First-principles data

Compound; Space group; Case; Functional; Remark; Barrier for holes from CdTe by HSE06 at the most stable face [eV]
Zn2SiO4; I-42d; (110) surface; band alignment (HSE06, as a correction to r2SCAN+rVV10); about 1.3 eV less on a face of like energy; 3.30